{"formula": "hafnium indium carbide", "sg": "R3m", "xc": "GGA-PBEsol", "N(E) within ~0.2 eV of E_F [states/eV per atom]": 0.246, "average Fermi velocity [10⁵ m/s]": 6.191}
{"formula": "Ag2RuSc3 (110)", "sg": "P4/mmm", "case": "slab thickness = 6.9 Å", "xc": "GGA-PBEsol", "work function [eV]": 3.8}